Calculated properties

ordered Hf$_{0.5}$Zr$_{0.5}$O$_{2}$ in Pc, no. 7, complex of tungsten at the hafnium position and a hydrogen interstitial defect, polar orthorhombic phase, Hf and Zr in alternate (001) planes, charge -2, spin 1/2, about C1 symmetry, nucleus: Zr with 7 O at 2.05 to 2.22 Å, 3.44 Å from the atom with the most spin by HSE06 hybrid DFT (remark: hardly checked against measurements for such a metal; the isotropic part lacks core polarization) => b(⁹¹Zr) (axial hf coupling, A∥ = a + 2b) -0.56 MHz
m-ZrO$_{2}$, osmium at the zirconium position, charge -3, spin 1/2, about C1 symmetry, nucleus: Zr with 7 O at 2.05 to 2.36 Å, 3.65 Å from the atom with the most spin by HSE06 hybrid DFT (remark: hardly checked against measurements for such a metal; this charge is never the stable one; the isotropic part lacks core polarization) => b(⁹¹Zr) (axial hf coupling, A∥ = a + 2b) -0.67 MHz